DFT results

Within DFT-r2SCAN, a Ru interstitial (Ru_{i}) in bixbyite lanthanum oxide (remark: the spin is unsure; a lower state may be missing) is found to have a unpaired electrons (charge +5) of 3, a unpaired electrons (charge +4) of 2, a unpaired electrons (charge +3) of 1, a unpaired electrons (charge +2) of 0.0, a unpaired electrons (charge +1) of 1 and a unpaired electrons (charge 0) of 0.0.

A Bi dopant on a Cd site (Bi_{Cd}) in cadmium telluride was studied in r2SCAN+rVV10, where its unpaired electrons (charge +1) equals 0.0 and its unpaired electrons (charge 0) equals 1.

Within r2SCAN+rVV10, a Ga dopant on a Cd site (Ga_{Cd}) in Mg3CdTe4 (space group P-43m, no. 215) (ordered alloy) is found to have a unpaired electrons (charge +1) of 0.0, a unpaired electrons (charge 0) of 1 and a unpaired electrons (charge -1) of 0.0.

A C dopant on an O site (C_{O}) in argutite (germanium dioxide) was studied in DFT-r2SCAN, where its unpaired electrons (charge +6) equals 0.0 and its unpaired electrons (charge +4) equals 0.0.

A Rh dopant on a Ge site (Rh_{Ge}) in Ge4SeS3 (space group P-1, no. 2) (ordered alloy, host site 2i (neighbors: 2 × S, 1 × Se, ⟨d⟩ = 2.48 Å)) was studied in r2SCAN+rVV10 (remark: the spin is unsure), where its unpaired electrons (charge -2) equals 1 and its local moment on the Rh atom (charge -2, in its PAW sphere) equals 0.31 μB.

Within r2SCAN+rVV10, a Rh dopant on a Zn site (Rh_{Zn}) in MgZnSe2 (space group P-4m2, no. 115) (ordered alloy) (remark: the spin is unsure) is found to have a unpaired electrons (charge +2) of 1, a unpaired electrons (charge +1) of 2, a unpaired electrons (charge 0) of 3, a unpaired electrons (charge -1) of 2, a local moment on the Rh atom (charge +2, in its PAW sphere) of 0.51 μB and a local moment on the Rh atom (charge +1, in its PAW sphere) of 1.17 μB.

Within DFT-r2SCAN, a Ba dopant on an Al site (Ba_{Al}) in Ga7AlAs8 (space group F-43m, no. 216) (ordered alloy) is found to have a unpaired electrons (charge +1) of 0.0, a unpaired electrons (charge 0) of 1 and a unpaired electrons (charge -1) of 0.0.

Within r2SCAN+rVV10, a Sr dopant on a Ga site (Sr_{Ga}) in gallium antimonide is found to have a unpaired electrons (charge +1) of 0.0, a unpaired electrons (charge 0) of 1, a unpaired electrons (charge -1) of 0.0 and a local moment on the Sr atom (charge 0, in its PAW sphere) of 0.02 μB.

A Ta dopant on a Si site (Ta_{Si}) in hafnium silicate (space group I4_1/amd, no. 141) was studied in DFT-r2SCAN (remark: the spin is unsure), where its unpaired electrons (charge +1) equals 0.0, its unpaired electrons (charge 0) equals 1, its unpaired electrons (charge -2) equals 1, its unpaired electrons (charge -4) equals 1, its unpaired electrons (charge -5) equals 0.0 and its local moment on the Ta atom (charge 0, in its PAW sphere) equals 0.60 μB.

Within r2SCAN+rVV10, a Mo interstitial (Mo_{i}) in tellurobismuthite (bismuth telluride) (remark: the spin is unsure; a lower state may be missing) is found to have a unpaired electrons (charge +3) of 3 and a local moment on the Mo atom (charge +3, in its PAW sphere) of 2.46 μB.

A Ca dopant on a Hf site (Ca_{Hf}) in 1T-hafnium disulfide was studied in r2SCAN+rVV10, where its unpaired electrons (charge -1) equals 1 and its unpaired electrons (charge -2) equals 0.0.

Interstitial C in rhombohedral LaAlO3 (space group R-3c) was studied in DFT-r2SCAN (remark: the spin is unsure; a lower state may be missing), where its unpaired electrons (charge -2) equals 0.0, its local moment on the C atom (charge +3, in its PAW sphere) equals 0.34 μB, its local moment on the C atom (charge +1, in its PAW sphere) equals 0.35 μB, its local moment on the C atom (charge 0, in its PAW sphere) equals 0.66 μB and its local moment on the C atom (charge -1, in its PAW sphere) equals 0.34 μB.

Within DFT-r2SCAN, a Pt interstitial (Pt_{i}) in cubic aluminum phosphide (remark: the spin is unsure; a lower state may be missing) is found to have a unpaired electrons (charge +2) of 0.0, a unpaired electrons (charge +1) of 1, a unpaired electrons (charge 0) of 0.0 and a local moment on the Pt atom (charge +1, in its PAW sphere) of 0.21 μB.